With r2SCAN, we obtain for the (001) CrV surface [Imma, No. 74] (film thickness 8.3 Å) a surface formation energy of 3.08 J/m². Calculations on the (001) Br4HgPb2 surface [C2/m, No. 12] (film thickness 21.7 Å) with r²SCAN+rVV10 yield an E_vac − E_CBM of 4.49 eV. With HSE06, we obtain for a (0001) film of Ir3Rh (about 11 Å thick) an E_vac − EF of 5.62 eV. With r2SCAN, we obtain for Al3As2GaIn2P4 [C2, No. 5] a polycrystalline longitudinal elastic wave velocity vl of 5.832 km/s, a speed of sound (shear waves, polycrystal) of 3.288 km/s and a ΘD (elastic) of 383.5 K. With WC, we obtain for the (010) surface of dibarium silicide (Ba2Si) [Pnma, No. 62] (film thickness 10.5 Å) a theoretical bandgap of 0.50 eV. Calculations on a (110) film of Zr2Al3 (about 9 Å thick ({210} on the underlying cubic axes), with Ga for the outermost Al) with PBEsol yield an average nearest-neighbor distance of 2.800 Å, a z_max − z_min of the atomic positions of 8.283 Å and a nearest-neighbor distance between a substituted site and the rest of the film of 2.687 Å. Calculations on the neutral Sr vacancy (VSr) in AlGa3Sr2 [P-6m2, No. 187] (24-atom simulation cell) with PBEsol yield a DOS near EF (about ±0.4 eV) of 0.567 states/eV per atom. With PET-OMat-S (machine-learned potential), we obtain for InSr3Zn [Cmcm, No. 63] a bulk modulus of 19 GPa. With r²SCAN+SOC, we obtain for the (10-10) AlPdTi surface [P63/mmc, No. 194] (film thickness 3.8 Å) a theoretical bandgap of 0.00 eV. With r2SCAN, we obtain for Bi4Ge3O12 [I-43d] a theoretical largest energy gap near the Fermi level of 4.185 eV and a theoretical E_LUMO − E_HOMO of 4.185 eV. Experimentally, it has a band gap of 4.1 eV (eulytite, 298 K, approximate value). With HISS, we obtain for the (110) AlCo2Mo surface [P4/mmm, No. 123] (film thickness 5.7 Å) an E_vac − EF of 4.49 eV. Calculations on the (100) surface of YScIn2N4 [I-4m2] (9.4 Å film) with vdW-DF3-opt1 (remark: doubtful: it includes the strain energy of another functional's geometry) yield a surface formation energy of 1.09 J/m². Calculations on Ga2SSeTe [Cc, No. 9] with r2SCAN yield a mean interatomic distance between selenium and its 3 nearest neighbouring atoms of 2.454 Å and a mean interatomic distance between sulfur and its 3 nearest neighbouring atoms of 2.334 Å. With r²SCAN+SOC, we obtain for the (100) BiNb5 surface [Cmmm, No. 65] (film thickness 6.9 Å) a theoretical bandgap of 0.00 eV. With MGGAC, we obtain for neutral C on the N site (CN) in C6N6NiPt [Fm-3m, No. 225] (28-atom simulation cell) a theoretical largest energy gap near the Fermi level of 1.026 eV and a theoretical E_LUMO − E_HOMO of 0.712 eV. Calculations on a neutral Ga vacancy (next to 1 As and 3 Sb) in InGa4AsSb4 [Cm] (30-atom cell, from the pure elements) with r2SCAN (remark: doubtful) yield a formation enthalpy of 2.61 eV.